Computed values

Compound & Space group & System & Functional & B_hf at Fe (Fermi contact term) [T] \\
\hline
orthorhombic ScFeAl & Amm2, No. 38 & element: Fe & r²SCAN, contact part & 10.5 \\